Calculated properties

We ran PET-OMat-S (machine-learned potential) on Al4CoNi [P2/m] and found that its maximum phonon frequency at Γ (simulation cell) is 442.7 cm⁻¹.
When caesium cyanide [Pmmn] is calculated with r2SCAN, the maximum phonon frequency at Γ (simulation cell) is 2133 cm⁻¹.